Simulation summary

| Crystal | Symmetry | Case | Functional | Remark | Result |
|---|---|---|---|---|---|
| Sr2TiNbO6 | #225 | - | LAK | - | density of states within about 0.2 eV of the Fermi level 0.214 states/eV per atom |
| Pb2SSe | - | ultrathin sheet, uniaxial strain ε_yy = +2%, y in-plane and ⊥ shortest lattice vector | HSE06@PBE | doubtful | electron affinity 2.94 eV |
| MnNiP2 | #164 | - | SevenNet-l3i5 (machine-learned potential) | - | lowest optical phonon at the zone centre (negative if imaginary) 126.4 cm⁻¹ |
| Hf2PtNiGe2 | P-4m2 | +1% biaxial strain in the (001) plane | GGA-PBE | - | strain normal to the (001) plane -0.972 % |
| ZrTiN2 | #187 | biaxial ε_∥ = +1.5%, (0001) plane | LDA | doubtful | mean Fermi velocity 4.303 10⁵ m/s |
| LiHNb2O6 | #146 | under an applied pressure of 3 GPa | GGA-PBEsol | - | change in volume -1.825 % |
| ScAgSTe | Pmm2 | - | r²SCAN | doubtful: the gap is so narrow that the bands may be inverted | hole mass (harmonic mean over directions) 0.565 m_e |
| SnGeO3 | #8 | - | MACE-MPA-0 (machine-learned potential) | - | bulk modulus 43 GPa |